First-principles data

Compound & Space group & Case & Theory & Net spin on the atom (in its Voronoi cell) [electrons] \\
\hline
monoclinic HfO2 & P21/c & Ti on Hf's site next to interstitial Li, charge 0, spin 1/2, about C1 symmetry, nucleus: Hf with 7 O at 2.04 to 2.25 Å, 3.37 Å from the atom with the most spin & DD-PBE0 on HSE06 geometries & 0.002 \\